DFT results

1. Ca3GeS4 (R3m, #160): an optimally tuned hybrid with spin-orbit coupling calculated energy band gap 1.99 eV
2. lanthanum chloride (LaCl) (R-3m, #166): r²SCAN+rVV10 (remark: the magnetic order is undecided) maximum on-site magnetic moment 0.27 Bohr magnetons, magnetization 0.16 T, magnitude of the spin polarisation P at the Fermi energy 63 %
3. Na4ZnPCl3 (P4/nmm): r²SCAN+rVV10 with independent particles and HSE06's gap, at long wavelengths IPA birefringence Δn(0) in the static limit 0.063, static refractive index in the independent-particle approximation 2.00
4. LaCuTeSe (Pmmn, #59): r2SCAN calculated energy band gap 0.00 eV
5. scandium indium nitride (ScIn4N5) (Cmc2_1, #36): r2SCAN heat of formation -0.45 eV atom⁻¹
6. calcium rhodium silicide (CaRh6Si4) (P-6m2, #187): anisotropic Eliashberg theory in PBEsol critical temperature within the anisotropic Migdal–Eliashberg formalism 0.0 K
7. barium holmium manganese oxide (BaHoMn2O6) (P4/mmm, #123): r2SCAN heat of formation -2.75 eV atom⁻¹
8. Ca2NiHg intermetallic (Cmcm, #63): r2SCAN (remark: the magnetic order is undecided) maximum on-site magnetic moment 0.29 Bohr magnetons, magnetization 0.00 T, magnitude of the spin polarisation P at the Fermi energy 0.0 %, energy by which FM order is favored over the best competing order -0.7 meV per magnetic atom
9. Na3HSe2 (R3c): r2SCAN magnetic moment 0.00 μB/atom
10. cesium nickel thallium selenide (CsNi3TlSe2) (R-3m, #166): r2SCAN volume per atom 26.0 A^3/atom
11. RaGa2 intermetallic (P6/mmm, #191): r2SCAN line resistivity at 8 nm linewidth and 300 K (square cross-section, r2SCAN) 115.6 μΩ·cm
12. GdNiGeH2 (P6_3/mmc, #194): r2SCAN heat of formation -0.65 eV atom⁻¹
13. Rb2PbF4 (Pnma): r2SCAN volumetric mass density 5.12 g cm⁻³, energy relative to competing phases 54 meV/atom, E_coh 3.82 eV atom⁻¹
14. Ag2GaSe2I (I-4m2): r²SCAN+rVV10 volumetric mass density 5.79 g cm⁻³, energy relative to competing phases 54 meV/atom, E_coh 3.08 eV atom⁻¹
15. SrAlSiH (P3m1): DD-r²SCANH with spin-orbit coupling difference between the lowest direct and fundamental band gaps (E_dir − Eg) in DD-r2SCANH 0.63 eV
16. gallium telluride (Ga2Te3) (Cc, #9): HSE06 calculated Eg (direct) 1.45 eV, calculated E_gap with SO coupling 1.23 eV [lab value: Ga2Te3 (sphalerite type, F-43m): band gap 1.1 eV]
17. Rb2ZnF6 (Fm-3m): r2SCAN magnetic moment 0.00 μB/atom
18. TlReO4 (P21): r²SCAN, of the electrons alone, at long wavelengths refractive index 1.820, birefringence Δn 0.010
19. radium strontium fluoride (Ra2SrF6) (P-3m1, #164): HSE06 total (electronic + ionic) dielectric constant 9.3
20. yttrium aluminum boride (YAl2B2) (I4/mmm, #139): r2SCAN heat of formation -0.30 eV atom⁻¹
21. tin selenide (SnSe) (Ama2, #40): r²SCAN+rVV10 magnetic moment 0.00 μB/atom
22. lutetium copper silicide (Lu3Cu4Si4) (Immm, #71): r²SCAN+rVV10 heat of formation -0.68 eV atom⁻¹
23. PdPtPo2 (P-3m1, #164): PBE volumetric mass density 12.41 g cm⁻³, E_coh 3.73 eV atom⁻¹, DOS at the Fermi level 0.56 per eV per atom
24. strontium lead sulfide (SrPbS2) (I4_1/amd, #141): r²SCAN+rVV10 magnetic moment 0.00 μB/atom